Simulation summary

An O atom (bonded to 1 In, 1 Ga and 2 Zn; to 1 In, 1 Ga and 1 Zn without the defect; 3.15 Å from the defect) at interstitial H (charge -1; as a hydroxyl; nearest metals Zn at 2.2 Å, Ga at 2.4 Å, Ga at 2.6 Å, In at 2.7 Å and Ga at 3.1 Å) in InGaZnO4 in the amorphous state was studied in HSE06 on r2SCAN geometries (remark: such values missed their lab check; a learned potential made the glass; the structure isn't a minimum in HSE06; metals trap two of the electrons, and in HSE06 such forms are almost never as stable as charge +1; includes a lasting rearrangement of the glass; the sign means little, as η is near 1), where its oxygen-17 quadrupolar coupling C_Q equals -2.85 MHz.